DFT results

Formula; Space group; Theory; Result
tetragonal BiGaNi2Zr2; I-42d; hybrid DFT (HSE06); "calculated direct band gap 0.59 eV; bandgap calculated with spin–orbit coupling (SOC) 0.58 eV; calculated minimum direct band gap with spin-orbit coupling 0.58 eV"
cubic Fe5Ta; F-43m; DFT (r2SCAN); "N(EF) including spin-orbit coupling 0.60 per eV per atom; E_coh (SOC) 5.13 eV atom⁻¹"
orthorhombic Ag3Au2Ge; Imma; DFT (r2SCAN); worst-axis ρ0λ 20.6 ×10⁻¹⁶ Ω m²
tetragonal Ga4La2Pd3Pt; P-4m2; DFT (r2SCAN); "absorptive part of the interband relative permittivity at 3 eV 6.6; absorptive part of the interband relative permittivity at 5 eV 6.7"